Calculated properties

compound & symmetry & case & theory & remark & result \\
\hline
orthorhombic Ge₄SiC₃ & Pmm2 & under an applied pressure of 4 GPa & GFN1-xTB (tight binding) & - & volume 18 Å³ per atom \\
orthorhombic Al₅N₃PAs & Imm2 & - & DFT-HSE06 & - & calculated band gap 0.5 eV \\
monoclinic NbPt₂S₄Se₂ & C2/m & - & DFT (LDA) & - & density of states within about 0.2 eV of the Fermi level 0.507 states/eV per atom \\
orthorhombic Ba₂ZnAl & Imm2 & -0.75% isotropic strain within the (100) plane & DFT-PBEsol & doubtful: the k-mesh, or the interpolation on it, may be too coarse & density of states within about 0.2 eV of the Fermi level 0.758 states/eV per atom; mean Fermi velocity 3.642 10⁵ m/s; energy relative to the unstrained cell 0.704 meV/atom \\